First-principles data

aqueous [Mg(C6H6O7)(H2O)3], octahedral, singlet, ligand bound by 1 alcohol OH and 2 carboxyl O, protonated at carboxyl O and coordinated alcohol O; ligand, in any protonation state: citrate; B3LYP-D4/C-PCM with 12 explicit outer waters; mean bond length from Mg to the ligand's carboxyl O 2.064 Å; mean bond length from Mg to the ligand's alcohol OH 2.158 Å; mean bond length from Mg to water 2.086 Å; number of hydrogen bonds donated to the outer waters 7; number of hydrogen bonds accepted from the outer waters 7